Simulation summary

Ni2CaSiP in P4/nmm, #129 was studied in r²SCAN, where its K_0 equals 131 GPa.
Within r²SCAN, Cr3Si-type triniobium aluminide is found to have a free-carrier plasma frequency of 4.39 eV, an rms Fermi velocity ⟨v_F²⟩^(1/2) of 2.75 ×10⁵ m/s and a ρλ of 7.63 ×10⁻¹⁶ Ω m².